| Crystal | Case | Method | Remark | Result |
|---|---|---|---|---|
| AlN(0001), with three F for every four top Al atoms | ligand transfer F* + BCl3 → Cl* + BFCl2, which hands Cl to a top Al atom (originally bonded to 3 N and 3 F), 1.33 nm² cell | r²SCAN+rVV10 | the polar slab has an unscreened field | atomic charge of the reacting F atom at the transition state from Bader analysis -0.91 e; atomic charge of the reacting B atom at the transition state from Bader analysis 2.26 e; atomic charge of the reacting Cl atom at the transition state from Bader analysis -0.80 e |
| bare β-Ga2O3(010) | etch step (*F)(*O)2(*OH)GaF2 → the surface without it + GaF3(g) (GaF3 leaving; once the site has reacted with 3 HF), 1.37 nm² cell | r²SCAN+rVV10 | it's only for a move to another site; the saddle may be that of another motion; the surface is metastable, as it has a lower form; charges from the smooth valence density | Bader effective charge of the reacting F atom at the reaction's saddle point -0.74 e |